Computed values

formula  system  functional  remark  computed Pb s in-gap level position (majority spin, mean) relative to the valence band maximum [eV]  computed bottom of the Pb s in-gap level in the majority-spin channel, referenced to the valence band maximum [eV]  computed top of the majority-spin Pb s level in the gap above the valence band edge [eV]  filling of the majority-spin lead s level in the gap [%]  fraction on the lead atom of the majority-spin Pb s level in the gap [%]
InP (F-43m) with Pb on 3.12% of the In sites (6.1×10²⁰ cm⁻³)  periodic array of neutral dopants, at the undoped r2SCAN+rVV10 lattice, no spin-orbit coupling  LAK on r²SCAN geometries  not checked against measurements; its carriers are neither clearly free nor bound  1.13  0.92  1.19  100  28